First-principles data

[r²SCAN, for the best-conducting or the mean polarisation] Li2BaMg4 (I4/mmm): lowest plasmon energy (best-conducting or mean polarization) = 9.32 eV
[r²SCAN, for the best-conducting or the mean polarisation] Mg3Cd5SbN (P4mm), wavelength: 800, thickness: 10: lowest plasmon energy (best-conducting or mean polarization) = 11.59 eV
[PBEsol, for the best-conducting or the mean polarisation] rhombohedral Na2Zn17 (R-3m, rhombohedral), wavelength: 633, thickness: 10: lowest plasmon energy (best-conducting or mean polarization) = 11.27 eV
[r²SCAN, for the best-conducting or the mean polarisation] tetragonal AcTiO3 (I4/mcm, tetragonal): lowest plasmon energy (best-conducting or mean polarization) = 1.70 eV